a free-standing (100) film of 8 cation layers cut from tetragonal (P42/nmc) ZrO2, indexed on a 3.6 × 3.6 × 5.2 Å cell, with 3 HCl taken up on each face per 37 Å² cell / r2SCAN+rVV10 (remark: not checked against measurements) / surface energy (mean of both faces, relative to the crystal and free HCl at 0 K) -0.33 J/m^2 / relative energy (references: bulk monoclinic P21/c and free HCl, 0 K) -34.8 meV per cation / bulk energy of the parent phase with respect to monoclinic P21/c bulk 60.9 meV per cation
a free-standing (11-20) film of 5 cation layers cut from wurtzite (P63mc) AlN, bare / one-shot HSE06 on r2SCAN+rVV10 orbitals and geometries (remark: not checked against measurements) / surface energy (mean of both faces) 2.46 J/m^2 / formation energy E_f with respect to bulk wurtzite (P63mc) 819.3 meV per cation